Computed values

Y on Al's site next to Zr on Al's site in wurtzite AlN (space group P63mc) (in its lowest form at each charge) was studied in r2SCAN (remark: not checked against measurements), where its defect relaxation volume in charge state +1 at EF = E_VBM equals 21.2 Å3, its relaxation volume of the defect with charge +1, electron chemical potential at the CBM equals 27.9 Å3, its sensitivity of the defect formation energy to biaxial tensile strain in the (001) plane, charge state +1, electron chemical potential at the VBM equals -431 meV/%, its dE_f/dε for uniaxial stress ∥ [100] (ε > 0 in tension, q = +1, EF = E_VBM, min. over orientations) equals -156 meV/% and its upper limit over orientations of the formation energy vs. tensile strain slope, uniaxial stress along [100], charge +1, Fermi energy at the valence band edge equals -153 meV/%.

An ordered monolayer of the phosphonic acid C6H2F5O3P (R-PO(OH)2 → RPO3H* + ½ H2, R = pentafluorophenyl) on clean Ag(111) (grafting density 3.47 molecules/nm², 2 per simulation cell) was studied in BEEF-vdW on rev-vdW-DF2 geometries (remark: not checked against measurements), where its energy of reaction per attached molecule starting from the unfunctionalised substrate and the gas (negative if downhill) equals -1.07 eV and its substrate workfunction (WF) before SAM deposition equals 4.64 eV.

An In atom (bonded to 5 O; 3.55 Å from the defect) at interstitial H (charge -1; as H on metal; nearest metals In at 1.8 Å, In at 1.9 Å, In at 2.8 Å, Ga at 3.1 Å and In at 3.5 Å) in amorphous In-Ga-Zn oxide (In:Ga:Zn = 5:1:6) was studied in LAK on r2SCAN geometries (remark: such values missed their lab check, which had only other elements; a learned potential made the glass; usually not the lowest form at this charge; includes a lasting rearrangement of the glass; the sign means little, as η is near 1), where its ¹¹⁵In NMR quadrupolar coupling parameter C_Q equals -191 MHz.

Within harmonic transition-state theory on optB88-vdW//rev-vdW-DF2, (CH₃)₃CNH₂* → CH₃C(CH₂)(CH₃)NH₂* + H* on EtCp-precovered Rh(111) (1.9 EtCp/nm²) (cell cross-section 1.57 nm^2) (remark: the same calculation in rev-vdW-DF2 missed its lab check on clean surfaces' barriers; any barrier to entering the layer is left out; may be too fast, as any rise to the separated fragments isn't counted) is found to have a log₁₀ of the reaction probability per gas-surface collision at 300 °C, without blocking by the layer of -1.5.